| Formula | Space group | Case | Functional | Remark | Relative energy E_rel (reference: P1 ordering) [meV per atom] |
|---|---|---|---|---|---|
| ordered In0.5Ga0.5Sb | Cm | ordered R3m structure | PBE+D3 | doubtful: it includes the strain energy of another functional's geometry | 8.326 |